compound & case & theory & remark & result \\
\hline
a-InGaZnO4 (low density, 5.24 g/cc) & O atom (bonded to 2 Ga and 1 Zn; 3.85 Å from the defect) at interstitial H (charge +1; as a hydroxyl; nearest metals Ga at 2.4 Å, Ga at 2.5 Å, Zn at 2.9 Å, Zn at 3.1 Å and Ga at 3.2 Å) & LAK on r2SCAN geometries & such values missed their lab check; a learned potential made the glass & ¹⁷O quadrupolar coupling constant C_Q 4.50 MHz \\
atomic H adsorbed on Ir(111) precovered with 1.9 (MeCp) per nm² & simulation cell of 1.61 nm² in the surface plane & optB88-vdW//rev-vdW-DF2 & the same calculation in rev-vdW-DF2 missed its lab check on clean surfaces; the clean surface's cell may differ in width & coverage-induced change in adsorption energy from the clean surface (positive if weaker) 0.06 eV \\